Relaxed structures from a DFT study of these cases:
- interstitial O in Cu2Al3 (P-3m1)
- interstitial O next to a vacancy of Al in Cu2Al3 (P-3m1)
- off-center O on Cu's site in Cu2Al3 (P-3m1)
- O at a vacancy of Cu near Cu on Al's site in Cu2Al3 (P-3m1)

They can include metastable forms and reference structures, such as a clean host or a free molecule. Learned potentials proposed many of the starting structures, and made any amorphous part.

A periodic cell (Al108Cu72O), relaxed in r2SCAN:
181
Lattice="0 0 14.9769 0 14.2101 4.9923 -12.3063 7.105 -4.9923" pbc="T T T"
Al -9.97 8.094 -1.822
O -11.782 8.203 -1.83
Cu -4.083 2.369 -0.806
Cu -6.129 5.912 -0.798
Cu -8.228 9.478 -0.782
Cu -10.251 13.045 -0.785
Cu -12.304 16.584 -0.799
Al -12.224 7.214 -0.276
Al -2.046 3.561 0.014
Al -10.275 10.66 0.028
Al -6.166 10.661 -0.001
Al -8.198 14.212 0.005
Al -8.167 7.089 0.059
Cu -2.063 1.202 0.809
Cu -4.105 4.748 0.79
Cu -10.185 8.281 0.828
Cu -6.131 8.298 0.806
Cu -8.214 11.847 0.813
Cu -10.253 15.388 0.797
Cu -12.299 18.939 0.791
Al -6.149 5.921 1.748
Al -2.047 5.918 1.745
Al -4.091 9.477 1.75
Al -8.19 16.548 1.747
Al -12.305 16.566 1.746
Al -10.212 20.043 1.719
Al -0.019 2.277 1.822
Al -10.243 5.934 1.751
Al -12.247 9.425 1.77
Al -8.179 9.485 1.771
Al -10.27 13.016 1.756
Al -6.157 13.019 1.752
Al -4.114 4.754 3.244
Al -0.003 4.763 3.233
Al -6.145 8.295 3.247
Al -2.052 8.302 3.24
Al -4.1 11.848 3.245
Al -10.251 15.386 3.245
Al -6.13 15.385 3.24
Al -12.286 18.916 3.232
Al -8.147 18.902 3.238
Al -10.216 8.286 3.258
Al -8.207 11.851 3.257
Cu -6.159 5.926 4.193
Cu -2.065 5.947 4.193
Cu -12.295 9.47 4.206
Cu -8.182 9.487 4.22
Cu -4.099 9.483 4.199
Cu -10.266 13.026 4.204
Cu -6.147 13.03 4.203
Cu -2.052 13.028 4.195
Cu -8.183 16.547 4.193
Cu -10.172 20.032 4.227
Cu -0.22 2.636 4.379
Al -12.301 7.103 4.993
Al -8.201 7.11 4.992
Al -4.112 7.119 4.99
Al -0.004 7.108 4.989
Al -10.249 10.661 4.996
Al -6.139 10.67 5.004
Al -2.048 10.663 4.996
Al -8.212 14.196 4.999
Al -4.101 14.217 5.006
Al -10.249 17.721 5.01
Al -6.147 17.752 4.978
Al -2.189 3.608 5.056
Cu -12.289 19.004 5.747
Cu -1.997 1.185 5.75
Cu -4.173 4.767 5.806
Cu -0.033 4.76 5.809
Cu -10.255 8.293 5.784
Cu -6.152 8.303 5.789
Cu -2.058 8.295 5.786
Cu -12.302 11.835 5.799
Cu -8.198 11.84 5.803
Cu -4.088 11.853 5.798
Cu -10.273 15.374 5.796
Cu -6.178 15.381 5.784
Cu -8.203 18.927 5.78
Al -6.179 5.939 6.743
Al -2.076 5.94 6.748
Al -8.197 9.473 6.749
Al -4.1 9.491 6.746
Al -2.026 13.052 6.749
Al -8.229 16.566 6.738
Al -4.18 16.604 6.725
Al -10.254 13.012 6.754
Al -6.148 13.019 6.75
Al -2.036 1.183 8.219
Al -4.11 4.732 8.237
Al -0.012 4.73 8.242
Al -10.254 8.293 8.207
Al -6.135 8.295 8.238
Al -2.055 8.29 8.236
Al -8.203 11.834 8.248
Al -4.078 11.867 8.242
Al -10.282 15.379 8.239
Al -6.208 15.38 8.232
Al -2.256 15.459 8.238
Al -8.211 18.94 8.229
Al -12.3 18.964 8.211
Cu -4.088 2.361 9.179
Cu -10.246 5.915 9.165
Cu -6.138 5.913 9.183
Cu -2.066 5.92 9.192
Cu -12.302 9.463 9.23
Cu -8.2 9.456 9.19
Cu -4.09 9.488 9.193
Cu -0.005 9.466 9.188
Cu -10.256 13.004 9.204
Cu -6.149 13.026 9.195
Cu -2.015 13.077 9.202
Cu -8.245 16.569 9.185
Cu -4.22 16.599 9.184
Cu -10.247 20.125 9.193
Al -6.132 3.542 9.983
Al -2.044 3.551 9.983
Al -8.163 7.069 9.957
Al -4.102 7.115 9.99
Al -0.013 7.097 9.987
Al -10.254 10.629 10.044
Al -6.149 10.662 9.982
Al -2.04 10.683 9.985
Al -12.303 14.205 9.982
Al -8.21 14.207 9.988
Al -4.107 14.225 9.999
Al -10.272 17.76 9.979
Al -6.203 17.772 9.985
Cu -10.169 8.24 10.672
Cu -2.043 1.182 10.774
Cu -4.089 4.743 10.778
Cu -6.153 8.298 10.788
Cu -2.055 8.308 10.776
Cu -12.296 11.824 10.785
Cu -8.206 11.848 10.791
Cu -4.099 11.851 10.781
Cu -10.257 15.394 10.783
Cu -6.16 15.399 10.779
Cu -8.226 18.951 10.774
Al -4.09 2.367 11.727
Al -0.004 2.367 11.748
Al -6.141 5.924 11.731
Al -2.041 5.93 11.733
Al -8.193 9.5 11.722
Al -4.108 9.482 11.735
Al -0.011 9.49 11.726
Al -10.254 13.034 11.745
Al -6.155 13.027 11.737
Al -2.038 13.039 11.728
Al -12.303 16.58 11.728
Al -8.207 16.579 11.732
Al -4.11 16.572 11.728
Al -10.263 20.127 11.726
Al -2.043 1.181 13.231
Al -4.083 4.734 13.224
Al -0.001 4.723 13.243
Al -6.168 8.284 13.236
Al -2.063 8.294 13.224
Al -8.213 11.849 13.243
Al -4.095 11.85 13.222
Al -10.248 15.403 13.23
Al -6.15 15.393 13.226
Al -8.2 18.94 13.219
Cu -2.048 5.928 14.173
Cu -4.116 9.48 14.18
Cu -0.016 9.479 14.169
Cu -6.147 13.029 14.181
Cu -2.046 13.024 14.178
Cu -8.191 16.583 14.182
Al -4.093 7.111 14.972
Al -2.057 10.657 14.971
Al -4.092 14.206 14.969
Al -10.245 17.756 14.965
Al -12.297 21.306 14.96
Cu -2.039 8.287 15.772
Cu -4.104 11.838 15.768
Cu -0.01 11.843 15.763
Cu -6.137 15.382 15.768
Cu -8.171 18.91 15.766
Al -2.054 13.027 16.723
Al -0.003 11.844 18.215

A periodic cell (Al108Cu72O), relaxed in r2SCAN:
181
Lattice="0 0 14.9769 0 14.2101 4.9923 -12.3063 7.105 -4.9923" pbc="T T T"
Al -12.295 11.807 -1.751
Al -10.198 8.345 -1.727
Cu -6.168 5.927 -0.793
Cu -12.287 9.451 -0.774
Cu -8.175 9.486 -0.787
Cu -10.254 13.013 -0.804
Cu -12.303 16.55 -0.813
Al -8.228 7.102 -0.004
Al -10.253 10.658 0.013
Al -2.074 3.38 0.1
Cu -4.111 4.739 0.762
Cu -10.258 8.301 0.819
Cu -6.164 8.293 0.785
Cu -8.199 11.849 0.798
Cu -12.302 11.854 0.816
Cu -10.261 15.405 0.786
Al -4.048 2.393 1.748
O -2.102 2.354 1.718
Al -0.135 2.379 1.733
Al -6.161 5.925 1.747
Al -4.102 9.471 1.746
Al -8.208 16.582 1.745
Al -10.205 20.099 1.721
Al -2.052 5.919 1.752
Al -8.207 9.481 1.755
Al -10.25 13.033 1.752
Al -6.144 13.035 1.757
Cu -12.294 21.298 2.543
Al -2.094 1.215 3.232
Al -4.119 4.738 3.24
Al -6.158 8.287 3.234
Al -2.051 8.275 3.238
Al -4.098 11.832 3.237
Al -8.187 11.854 3.247
Al -10.263 15.393 3.236
Al -6.173 15.407 3.238
Al -8.226 18.955 3.248
Al -10.252 8.293 3.253
Al -12.299 11.853 3.254
Cu -6.159 5.923 4.193
Cu -2.049 5.903 4.194
Cu -12.299 9.48 4.212
Cu -8.196 9.481 4.2
Cu -4.103 9.458 4.191
Cu -10.241 13.036 4.204
Cu -2.06 12.992 4.189
Cu -6.113 13.051 4.214
Cu -8.237 16.59 4.186
Cu -4.151 16.595 4.191
Cu -10.291 20.149 4.168
Al -2.039 3.545 5.012
Al -6.167 3.563 5.005
Al -8.206 7.107 4.988
Al -4.1 7.095 4.986
Al 0 7.093 4.982
Al -2.042 10.644 4.991
Al -10.247 10.662 5.002
Al -6.147 10.664 4.978
Al -12.302 14.202 5.003
Al -8.18 14.223 4.988
Al -3.998 14.266 5.045
Al -0.106 14.266 4.983
Al -10.266 17.78 4.992
Al -6.176 17.764 4.992
Cu -2.059 1.194 5.813
Cu -8.213 4.742 5.791
Cu -4.101 4.733 5.794
Cu -10.251 8.293 5.787
Cu -6.148 8.291 5.776
Cu -2.05 8.282 5.788
Cu -12.301 11.845 5.783
Cu -4.104 11.844 5.769
Cu -8.191 11.853 5.786
Cu -0.013 11.864 5.793
Cu -10.24 15.395 5.781
Cu -6.098 15.393 5.785
Cu -8.203 18.943 5.804
Al -10.264 5.931 6.746
Al -6.158 5.922 6.742
Al -2.051 5.917 6.748
Al -8.195 9.481 6.736
Al -4.098 9.473 6.735
Al -0.003 9.477 6.73
Al -10.247 13.024 6.744
Al -6.134 13.029 6.741
Al -2.106 13.063 6.715
Al -8.172 16.576 6.736
Al -10.253 20.124 6.735
Al -4.095 2.368 6.763
Al -0.006 2.386 6.758
Al -12.301 16.568 6.751
Al -4.107 4.74 8.238
Al -10.239 8.311 8.243
Al -6.14 8.292 8.225
Al -2.052 8.278 8.238
Al -12.29 11.845 8.223
Al -8.185 11.849 8.233
Al -4.08 11.832 8.236
Al -10.245 15.395 8.229
Al -6.132 15.405 8.231
Al -8.205 18.941 8.241
Al -2.051 1.185 8.267
Al -0.019 11.756 8.259
Cu -4.11 2.373 9.203
Cu -10.293 5.944 9.188
Cu -6.167 5.928 9.192
Cu -2.054 5.914 9.206
Cu -0.007 9.444 9.197
Cu -12.279 9.504 9.189
Cu -8.168 9.486 9.168
Cu -4.092 9.471 9.184
Cu -10.245 13.026 9.191
Cu -6.128 13.035 9.183
Cu -2.042 13.014 9.182
Cu -8.203 16.573 9.187
Cu -4.127 16.586 9.227
Cu -10.262 20.131 9.194
Al -0.009 0.005 10.002
Al -2.051 3.541 10.001
Al -8.232 7.119 9.973
Al -4.109 7.106 9.985
Al -10.235 10.647 9.987
Al -6.142 10.663 9.979
Al -2.054 10.658 9.998
Al -8.191 14.208 9.978
Al -4.078 14.206 9.978
Al -10.258 17.758 9.982
Al -0.012 14.202 10.109
Cu -2.052 1.186 10.845
Cu -8.194 4.732 10.768
Cu -4.109 4.74 10.771
Cu -10.302 8.286 10.79
Cu -6.17 8.286 10.774
Cu -2.052 8.275 10.788
Cu -8.201 11.841 10.782
Cu -4.111 11.835 10.795
Cu -0.007 11.82 10.814
Cu -10.253 15.385 10.769
Cu -6.137 15.398 10.771
Cu -12.304 18.944 10.783
Al 0.001 2.371 11.744
Al -6.157 5.92 11.735
Al -8.226 9.474 11.721
Al -4.109 9.466 11.736
Al -10.26 13.015 11.727
Al -6.151 13.027 11.734
Al -2.065 13.021 11.734
Al -12.303 16.57 11.728
Al -8.206 16.58 11.731
Al -2.054 5.897 11.757
Al -4.126 4.736 13.216
Al -6.152 8.292 13.222
Al -2.052 8.265 13.233
Al -8.196 11.843 13.226
Al -4.108 11.835 13.234
Al -0.002 11.83 13.241
Al -10.252 15.379 13.216
Al -6.155 15.398 13.223
Al -8.225 18.956 13.227
Al -2.065 1.195 13.349
Cu -2.058 5.856 14.216
Cu -4.1 9.464 14.182
Cu 0 9.453 14.187
Cu -6.15 13.033 14.188
Cu -2.052 13.019 14.186
Cu -8.215 16.582 14.178
Al -4.105 7.101 14.971
Al -0.005 7.089 14.969
Al -6.144 10.665 14.983
Al -2.049 10.654 14.981
Al -8.211 14.211 14.97
Al -4.093 14.215 14.994
Al -10.274 17.776 14.965
Al -6.157 17.762 14.973
Cu -0.015 4.717 15.735
Cu -2.051 8.281 15.768
Cu -4.101 11.841 15.771
Cu -6.162 15.393 15.76
Al -2.051 13.028 16.732
Al -4.112 16.579 16.732
Al -0.006 11.821 18.225

A periodic cell (Al108Cu72O), relaxed in r2SCAN:
181
Lattice="0 0 14.9769 0 14.2101 4.9923 -12.3063 7.105 -4.9923" pbc="T T T"
Al -10.203 5.892 -3.264
Al -12.293 11.827 -1.756
Al -8.221 4.752 -1.741
Al -10.199 8.34 -1.723
Cu -4.151 2.423 -0.83
Cu -10.276 5.94 -0.81
Cu -6.172 5.947 -0.806
Cu -8.191 9.493 -0.787
Cu -10.249 13.013 -0.801
Cu -12.292 16.55 -0.812
Al -6.173 3.576 -0.034
Al -8.22 7.107 0.006
Al -4.097 7.085 -0.004
Al -10.276 10.647 -0.001
Al -6.147 10.656 0.01
Al -12.301 14.197 -0.007
Al -8.202 14.203 0.001
Al -12.304 7.117 0.138
Cu -8.203 4.74 0.815
Cu -4.066 4.702 0.789
Cu -10.236 8.302 0.834
Cu -6.145 8.274 0.787
Cu -8.195 11.837 0.802
Cu -10.246 15.381 0.79
Cu -12.253 18.889 0.779
Al -0.022 2.4 1.706
Al -6.137 5.894 1.745
Al -2.039 5.905 1.738
Al -4.096 9.47 1.748
Al -10.252 13.012 1.747
Al -12.3 16.543 1.74
Al -10.248 5.925 1.754
Al -8.191 9.471 1.761
Al -6.135 13.045 1.774
Al -8.204 16.578 1.753
Al -6.147 8.277 3.234
Al -2.046 8.266 3.234
Al -4.103 11.828 3.235
Al -8.175 11.852 3.248
Al -10.245 15.373 3.24
Al -6.153 15.42 3.23
Al -8.201 4.741 3.255
Al -4.088 4.742 3.256
Al -10.246 8.305 3.26
Al -12.251 18.834 3.274
Cu -0.031 2.346 4.152
Cu -10.259 5.936 4.211
Cu -6.147 5.921 4.195
Cu -2.04 5.904 4.19
Cu -12.304 9.48 4.196
Cu -8.174 9.488 4.205
Cu -4.101 9.452 4.187
Cu -10.245 13.014 4.193
Cu -2.089 13.006 4.219
Cu -6.083 13.082 4.237
Cu -12.297 16.529 4.206
Cu -8.22 16.585 4.202
Al -2.061 3.529 4.95
Al -8.199 7.118 4.993
Al -4.097 7.098 4.995
Al -2.035 10.63 4.953
Al -10.249 10.651 4.994
Al -6.124 10.689 4.987
Al -8.206 14.21 4.978
Al -0.134 14.256 5.031
Al -10.261 17.777 5.011
Al -3.861 14.4 5.263
Cu -6.183 15.406 5.746
Cu -4.115 4.724 5.789
Cu -0.015 4.739 5.789
Cu -8.227 4.755 5.804
Cu -10.256 8.288 5.796
Cu -6.139 8.312 5.775
Cu -2.051 8.283 5.784
Cu -12.302 11.835 5.783
Cu -8.194 11.846 5.781
Cu -4.079 11.927 5.759
Cu -10.272 15.397 5.78
Al -0.008 2.38 6.727
Al -6.164 5.939 6.743
Al -2.058 5.916 6.738
Al -8.198 9.478 6.737
Al -4.084 9.515 6.727
Al -1.963 12.8 6.745
Al -10.252 13.026 6.737
Al -6.155 13.048 6.743
O -3.151 15.257 6.726
Al -8.227 16.587 6.742
Al -4.099 2.366 6.782
Al -4.286 16.675 6.797
Cu -0.009 14.213 7.558
Al -4.114 4.744 8.232
Al -0.004 4.741 8.234
Al -8.223 4.753 8.243
Al -10.244 8.304 8.243
Al -6.132 8.307 8.222
Al -2.054 8.284 8.227
Al -12.299 11.844 8.226
Al -8.192 11.85 8.228
Al -4.089 11.876 8.236
Al -10.269 15.397 8.228
Al -2.143 15.351 8.209
Al -2.05 1.184 8.265
Al -6.201 15.402 8.252
Cu -4.11 2.375 9.206
Cu -6.164 5.938 9.19
Cu -2.059 5.919 9.189
Cu -12.291 9.485 9.184
Cu -8.178 9.485 9.173
Cu -4.09 9.493 9.174
Cu -10.245 13.03 9.182
Cu -6.147 13.036 9.19
Cu -2.013 13.017 9.188
Cu -8.23 16.583 9.19
Cu -4.176 16.619 9.292
Al -0.014 0.011 10.002
Al -2.051 3.546 10.002
Al -6.152 3.561 9.981
Al -8.227 7.114 9.973
Al -4.107 7.122 9.972
Al -0.001 7.086 9.987
Al -10.243 10.649 9.981
Al -6.144 10.664 9.98
Al -2.041 10.661 9.977
Al -8.202 14.213 9.988
Al -4.095 14.208 10.004
Al -10.269 17.771 9.987
Al -6.201 17.781 10.026
Cu -2.059 1.188 10.844
Cu -8.188 4.732 10.776
Cu -4.104 4.759 10.759
Cu -10.282 8.273 10.781
Cu -6.168 8.289 10.77
Cu -2.052 8.29 10.772
Cu -8.201 11.84 10.779
Cu -4.106 11.834 10.793
Cu -0.007 11.839 10.814
Cu -10.256 15.393 10.769
Cu -6.158 15.399 10.797
Cu -2.071 15.4 10.799
Al -4.11 2.39 11.73
Al -0.009 2.365 11.742
Al -6.157 5.928 11.73
Al -2.048 5.918 11.729
Al -8.214 9.47 11.723
Al -4.106 9.469 11.731
Al -0.011 9.476 11.742
Al -10.257 13.02 11.726
Al -6.152 13.026 11.74
Al -2.068 13.023 11.742
Al -8.215 16.586 11.741
Al -10.274 20.138 11.749
Al -4.119 4.766 13.209
Al -6.157 8.302 13.22
Al -2.055 8.277 13.224
Al -8.197 11.845 13.229
Al -4.106 11.834 13.234
Al -0.004 11.842 13.245
Al -10.251 15.379 13.219
Al -6.16 15.394 13.233
Cu -2.047 5.902 14.174
Cu -4.105 9.464 14.185
Cu -0.009 9.468 14.187
Cu -6.146 13.027 14.196
Cu -2.056 13.022 14.196
Cu -8.205 16.578 14.186
Cu -10.301 20.151 14.193
Al -2.05 3.481 14.944
Al 0 7.1 14.961
Al -2.054 10.655 14.987
Al -4.095 14.218 14.991
Al -10.245 17.755 14.957
Cu -0.004 4.737 15.751
Cu -2.049 8.282 15.767
Cu -4.106 11.838 15.766
Cu -0.012 11.847 15.781
Cu -6.161 15.401 15.76
Al -0.001 9.468 16.723
Al -2.068 13.034 16.746
Al -0.016 11.829 18.228
Al -2.084 15.401 18.343

A periodic cell (Al107Cu72O), relaxed in r2SCAN:
180
Lattice="0 0 14.9769 0 14.2101 4.9923 -12.3063 7.105 -4.9923" pbc="T T T"
Al -8.216 4.749 -1.773
Al -10.272 8.28 -1.792
Al -12.301 11.825 -1.773
Cu -10.249 5.918 -0.812
Cu -6.147 5.913 -0.799
Cu -8.218 9.465 -0.807
Cu -10.259 13.035 -0.799
Al -6.132 3.547 -0.007
Al -12.297 7.11 -0.018
Al -8.203 7.099 -0.016
Al -6.168 10.649 0.003
Al -10.26 10.661 -0.016
Al -12.3 14.231 -0.007
Cu -8.19 4.73 0.776
Cu -4.092 4.754 0.792
Cu -10.25 8.292 0.771
Cu -6.161 8.283 0.796
Cu -8.214 11.838 0.796
Cu -12.305 11.858 0.776
Cu -10.235 15.394 0.792
Al -0.012 2.33 1.715
Al -4.101 2.378 1.739
Al -10.242 5.922 1.727
Al -6.149 5.916 1.745
Al -2.044 5.934 1.744
Al -12.298 9.484 1.727
Al -8.21 9.47 1.745
Al -10.257 13.031 1.745
Al -12.297 16.575 1.739
Al -8.189 16.577 1.744
Al -10.295 20.14 1.715
Al -4.121 9.458 1.765
Al -6.176 13.017 1.765
Al -2.053 1.21 3.219
Al -4.091 4.741 3.236
Al -10.26 8.286 3.228
Al -6.17 8.27 3.246
Al -2.044 8.307 3.245
Al -8.23 11.837 3.246
Al -10.246 15.401 3.236
Al -6.134 15.391 3.245
Al -12.285 18.932 3.219
Al -4.121 11.831 3.277
Cu -4.101 2.379 4.198
Cu 0 2.375 4.181
Cu -10.244 5.917 4.174
Cu -6.156 5.905 4.197
Cu -2.038 5.931 4.188
Cu -4.128 9.445 4.21
Cu -12.303 9.485 4.174
Cu -8.217 9.466 4.199
Cu -0.002 9.514 4.195
Cu -10.271 13.032 4.197
Cu -6.191 13.018 4.21
Cu -12.297 16.574 4.198
Cu -8.189 16.584 4.188
Cu -4.068 16.556 4.195
Cu -2.208 12.936 4.55
Al -12.287 7.116 4.942
Al -2.048 3.564 4.979
Al -8.203 7.099 4.993
Al -4.105 7.091 4.991
Al -2.06 10.62 5.005
Al -10.26 10.662 4.993
Al -6.166 10.65 4.999
Al -8.218 14.214 4.991
Al -4.14 14.221 5.005
Al -10.244 17.76 4.979
Cu -2.049 1.196 5.755
Cu -8.197 4.734 5.788
Cu -4.106 4.728 5.785
Cu -10.243 8.296 5.779
Cu -6.154 8.281 5.793
Cu -2.058 8.271 5.793
Cu -8.212 11.845 5.793
Cu -4.145 11.817 5.827
Cu -0.015 11.83 5.752
Cu -10.265 15.395 5.785
Cu -6.172 15.397 5.793
Cu -2.069 15.387 5.752
Cu -12.295 18.943 5.755
Al -10.238 5.924 6.74
Al -6.152 5.915 6.746
Al -2.057 5.916 6.737
Al -12.295 9.487 6.74
Al -10.26 13.03 6.746
Al -8.211 16.575 6.737
Al -8.212 9.469 6.753
Al -4.107 9.463 6.753
Al -6.164 13.027 6.753
Al -1.99 13.061 6.835
Al -2.043 1.201 8.195
Al -8.203 4.735 8.24
Al -4.103 4.733 8.238
Al -0.004 4.743 8.224
Al -10.269 8.281 8.245
Al -6.15 8.284 8.242
Al -2.044 8.289 8.238
Al -8.207 11.847 8.242
Al -4.094 11.846 8.247
Al -10.259 15.395 8.238
Al -6.149 15.4 8.238
Al -12.288 18.945 8.195
Al -8.201 18.941 8.224
Cu -4.091 2.363 9.199
Cu -10.239 5.943 9.228
Cu -6.151 5.916 9.193
Cu -2.053 5.925 9.186
Cu -12.279 9.476 9.228
Cu -8.187 9.484 9.194
Cu -4.095 9.466 9.199
Cu -10.258 13.03 9.193
Cu -6.155 13.036 9.199
Cu -2.049 13.027 9.228
Cu -8.201 16.575 9.186
Al -2.043 3.57 9.969
Al -8.212 7.114 9.988
Al -4.103 7.097 9.99
Al -0.007 7.107 9.989
Al -10.252 10.647 9.988
Al -2.047 10.65 9.985
Al -6.146 10.662 9.989
Al -8.211 14.213 9.99
Al -4.107 14.217 9.985
Al -10.236 17.761 9.969
Al -6.155 17.755 9.989
Cu -2.045 1.218 10.71
Cu -10.285 8.272 10.722
Cu -12.274 18.935 10.71
Cu -8.192 4.734 10.764
Cu -4.096 4.721 10.783
Cu 0.001 4.745 10.78
Cu -6.148 8.287 10.783
Cu -2.058 8.285 10.788
Cu -8.203 11.847 10.783
Cu -4.097 11.844 10.784
Cu -12.302 11.853 10.764
Cu -10.266 15.407 10.783
Cu -6.16 15.39 10.788
Al -6.142 5.911 11.732
Al -2.053 5.917 11.739
Al -8.216 9.466 11.721
Al -4.102 9.476 11.743
Al -0.003 9.471 11.734
Al -10.258 13.041 11.732
Al -6.151 13.025 11.743
Al -2.038 13.034 11.714
Al -8.208 16.579 11.739
Al -4.106 16.577 11.734
Al -1.836 1.064 13.25
Al -4.084 4.702 13.228
Al -0.001 4.739 13.232
Al -6.153 8.286 13.227
Al -2.053 8.287 13.236
Al -8.207 11.844 13.227
Al -4.089 11.849 13.235
Al -10.276 15.427 13.228
Al -6.156 15.393 13.236
Al -12.302 19.193 13.25
Cu -2.012 13.048 14.113
Cu -2.053 5.918 14.186
Cu -4.103 9.482 14.193
Cu 0.001 9.486 14.191
Cu -6.146 13.021 14.193
Cu -8.207 16.577 14.186
Al -2.034 3.531 14.97
Al -4.099 7.112 14.977
Al -0.005 7.118 14.991
Al -2.053 10.68 14.969
Al -8.197 14.209 14.977
Al -4.084 14.197 14.969
Al -10.266 17.788 14.97
Al -6.144 17.752 14.991
Cu -2.053 8.317 15.778
Cu -4.148 11.815 15.799
Cu -6.13 15.379 15.778
Al -2.124 12.984 16.569
Al -0.016 9.566 16.746
Al -4.03 16.519 16.746
O -1.111 13.568 17.945

A periodic cell (Al107Cu72O), relaxed in r2SCAN:
180
Lattice="0 0 14.9769 0 14.2101 4.9923 -12.3063 7.105 -4.9923" pbc="T T T"
Al -12.304 7.154 -4.875
Al -10.261 5.981 -3.24
Al -10.406 8.459 -1.875
Al -12.235 11.626 -1.875
Al -8.219 4.761 -1.751
O -11.087 10.177 -1.719
Cu -4.096 2.368 -0.778
Cu -6.146 5.913 -0.797
Cu -10.259 5.951 -0.806
Cu -8.18 9.459 -0.777
Cu -10.256 13.054 -0.777
Al -10.294 10.635 -0.067
Al -8.209 7.099 -0.032
Al -4.096 7.098 0.008
Al -10.258 17.771 0.008
Al -2.008 3.53 0.117
Cu -4.089 4.729 0.797
Cu -10.259 8.269 0.757
Cu -6.159 8.29 0.782
Cu -8.23 11.827 0.755
Cu -10.257 15.389 0.782
Al -10.249 5.919 1.739
Al -6.15 5.919 1.742
Al -8.213 9.458 1.741
Al -4.098 9.467 1.748
Al -10.273 13.026 1.741
Al -6.16 13.022 1.744
Al -8.208 16.586 1.748
Al -2.002 5.886 1.752
Al -12.279 9.489 1.823
Al -2.039 1.191 3.218
Al -8.201 4.741 3.24
Al -4.101 4.736 3.24
Al -10.241 8.275 3.236
Al -6.152 8.289 3.233
Al -2.037 8.264 3.242
Al -8.221 11.832 3.217
Al -4.099 11.833 3.249
Al -10.255 15.396 3.233
Al -6.159 15.401 3.249
Cu -10.252 5.919 4.2
Cu -6.147 5.924 4.192
Cu -2.027 5.903 4.186
Cu -12.3 9.477 4.233
Cu -8.199 9.472 4.191
Cu -4.097 9.46 4.194
Cu -0.003 9.484 4.195
Cu -10.254 13.031 4.191
Cu -6.17 13.016 4.187
Cu -2.048 13.032 4.215
Cu -12.3 16.582 4.192
Cu -8.213 16.59 4.194
Cu -0.231 2.235 4.473
Al -2.105 3.564 4.964
Al -8.202 7.106 4.989
Al -4.09 7.098 4.988
Al -0.008 7.103 4.96
Al -10.249 10.661 4.994
Al -6.15 10.652 4.988
Al -2.052 10.665 4.997
Al -12.304 14.211 4.989
Al -8.208 14.216 4.988
Al -4.124 14.198 4.976
Al -10.255 17.777 4.988
Al -6.148 17.758 4.997
Cu -0.019 4.744 5.749
Cu -8.211 4.743 5.786
Cu -4.117 4.739 5.792
Cu -10.255 8.292 5.781
Cu -6.145 8.284 5.777
Cu -2.053 8.302 5.789
Cu -12.304 11.841 5.781
Cu -8.2 11.844 5.776
Cu -4.106 11.84 5.795
Cu -0.001 11.857 5.79
Cu -10.256 15.403 5.777
Cu -6.156 15.392 5.795
Cu -2.1 15.366 5.759
Cu -8.194 18.939 5.789
Al -10.258 5.927 6.749
Al -6.158 5.92 6.738
Al -2.049 5.927 6.731
Al -8.201 9.472 6.737
Al -4.101 9.471 6.74
Al 0 9.477 6.735
Al -10.255 13.029 6.737
Al -6.157 13.024 6.74
Al -8.206 16.58 6.74
Al -2.056 13.037 6.754
Al -4.094 16.569 6.754
Al -4.096 4.737 8.238
Al -0.005 4.757 8.229
Al -10.278 8.306 8.227
Al -6.15 8.288 8.229
Al -2.046 8.29 8.232
Al -12.303 11.814 8.227
Al -8.225 11.83 8.235
Al -4.116 11.823 8.236
Al 0 11.843 8.232
Al -10.255 15.397 8.229
Al -6.177 15.392 8.236
Al -12.303 18.952 8.238
Cu -4.106 2.374 9.205
Cu -10.258 5.931 9.198
Cu -6.143 5.912 9.182
Cu -2.051 5.924 9.193
Cu -8.202 9.474 9.18
Cu -4.106 9.457 9.19
Cu -10.254 13.028 9.18
Cu -6.166 13.019 9.189
Cu -2.082 12.99 9.202
Cu -8.22 16.583 9.19
Cu -4.149 16.569 9.202
Cu -12.294 9.48 9.288
Al -8.17 7.089 9.947
Al -12.303 14.248 9.947
Al -2.053 3.553 9.995
Al -4.099 7.096 9.991
Al -2.055 10.641 9.985
Al -6.154 10.65 9.989
Al -8.211 14.213 9.989
Al -4.104 14.209 9.955
Al -0.017 14.158 9.956
Al -10.262 17.77 9.991
Al -6.17 17.768 9.985
Al -10.273 10.647 10.066
Cu -10.18 8.255 10.677
Cu -12.298 11.924 10.677
Cu -2.048 1.186 10.802
Cu -4.103 4.727 10.789
Cu -6.137 8.282 10.78
Cu -2.049 8.28 10.778
Cu -8.2 11.844 10.773
Cu -4.099 11.838 10.78
Cu -0.006 11.827 10.784
Cu -10.254 15.412 10.78
Cu -6.155 15.399 10.78
Cu -2.092 15.37 10.82
Al -6.149 5.912 11.735
Al -2.047 5.916 11.741
Al -8.194 9.452 11.73
Al -4.096 9.47 11.734
Al -0.003 9.47 11.73
Al -10.268 13.045 11.73
Al -6.145 13.03 11.731
Al -2.057 13.02 11.745
Al -8.204 16.586 11.734
Al -4.11 16.576 11.745
Al 0 2.368 11.769
Al -4.081 4.722 13.242
Al -6.14 8.276 13.224
Al -2.054 8.285 13.229
Al -4.099 11.838 13.233
Al -8.179 11.857 13.212
Al -10.26 15.412 13.224
Al -6.154 15.399 13.233
Al -2.056 15.391 13.25
Al -8.209 18.946 13.229
Al -2.019 1.203 13.259
Cu -2.044 5.914 14.191
Cu -4.099 9.47 14.181
Cu -0.002 9.487 14.174
Cu -6.145 13.03 14.181
Cu -2.049 13.02 14.197
Cu -8.205 16.583 14.181
Al -6.145 10.662 14.976
Al -2.054 10.655 14.984
Al -8.196 14.215 14.976
Al -4.098 14.212 14.986
Al -0.001 14.208 14.987
Al -6.157 17.761 14.984
Cu -2.054 8.286 15.775
Cu -4.102 11.843 15.78
Cu -0.009 11.845 15.781
Cu -6.152 15.394 15.78
Cu -8.208 18.946 15.775
Al -0.006 9.481 16.727
Al -2.055 13.034 16.745
Al -4.097 16.57 16.745
Al -0.003 11.867 18.234
